Simulation summary

[PBEsol+DMFT] NbSn (I4/mmm), +0.8% uniaxial strain along [001]: max. long-lived d moment (PM state) = 0.135 μ_B, max. instantaneous d moment = 1.731 μ_B, quasi-particle mass in units of the bare band mass = 1.122
[DFT-r2SCAN] lithium bismuth oxide Li3BiO4 (I4/mmm): conduction-band effective mass = 0.69 m₀
[DFT-r2SCAN] Ba4SbTe2I (P2): average volume per atom = 44.8 Å^3/atom
[DFT (LDA)] Co4Si (I4/m), spins up-up-down: largest atomic spin magnetic moment = 0.008 μ_B
[DFT-HSE06] Ni2AuSn (Ama2), at 4 GPa: average volume per atom = 14.3 Å^3/atom
[r2SCAN+rVV10] SnPS3 (R-3): theoretical smallest valence-to-conduction band gap at the same k-point = 1.940 eV
[DFT (LDA)] V5S4 (I4/m), +2.4% biaxial strain in the (100) plane: DOS within ~0.2 eV of EF = 0.692 states/eV per atom
[SevenNet-0 (machine-learned potential)] CaInSn (P63/mmc): average volume per atom = 27.6 Å^3/atom
[DFT-HSE06] Cd4MnPd5 (P4/mmm) (remark: not the ground state): average volume per atom = 16.8 Å^3/atom
[vdW-DF-cx] N (Immm), at 3 GPa: conduction-band effective mass = 1.59 m₀
[DFT-r2SCAN] palladium platinum silicide PdPtSi2 (P4mm), +1% uniaxial strain along [100], other dimensions held: average distance from each atom to its closest neighbor = 2.434 Å, shortest bond length from Si to its first coordination sphere = 2.429 Å, largest Si–ligand distance in the first coordination shell = 2.556 Å
[DFT-r2SCAN] Sc6CuTeSe (P-62m): lattice parameter along the a axis = 7.637 Å, lattice constant c = 7.452 Å, mass per unit volume = 4.763 g cm⁻³, average distance from each atom to its closest neighbor = 2.808 Å